DFT results

formula & system & functional & remark & mean F-Zr ICOHP for added F bonded to 1 Zr [eV] & average covalent bond order ICOBI between F and Zr for newly added F bonded to 1 Zr \\
\hline
(001) surface of hydroxylated monoclinic ZrO2, 7.5 bridging OH groups per nm², following adsorption of 7.5 HF per nm² & 1.07 nm² cell & r2SCAN+rVV10 & a rebuilt layer, which a real surface needn't reach; from a provisional projection & -4.59 & 0.52 \\